Computed values

formula, case, functional, remark, result
defect complex of C_O and H near the interface of amorphous HfO₂ on amorphous InGa₃Zn₂O₈, at a depth of 1.9 Å in amorphous InGa₃Zn₂O₈ from interface 1, TASK, one site in one model; the glass itself may hold the carrier; the passivant doesn't stay bonded at the defect; includes a wider rearrangement of the stack; its depth differs with its charge; the same calculation in HSE06 missed its lab check, transition level above valence band of amorphous InGa3Zn2O8 (+5/-1) 2.29 eV
Sn_Ga defect near the interface between amorphous Al₂O₃ and the amorphous InGa₃Zn₂O₈ beneath it, "distance to interface 1 = 0.7 Å, in a-InGa₃Zn₂O₈, O coordination number 4", HISS, one site in one model; one charge is only metastable; the glass itself may hold the carrier; the same calculation in HSE06 missed its lab check, transition level above valence band of amorphous InGa3Zn2O8 (+1/0) 4.04 eV